DFT results

formula, space group, method, magnetic moment [Bohr magnetons per atom]
titanium silicon carbide, No. 194, r²SCAN, 0.00